Computed values

With PBE0@PBE, we obtain for the (010) surface of Na2CdSnSe4 [C2/m] (4.0 Å film) a theoretical band gap E_g of 3.65 eV.
With PBE, we obtain for Ge replacing Al in AlBN2 [P3m1] (1 in 9) a theoretical widest DOS gap near the Fermi level E_F of 3.554 eV and a theoretical HOMO-LUMO energy gap ΔE_HL of 0.000 eV.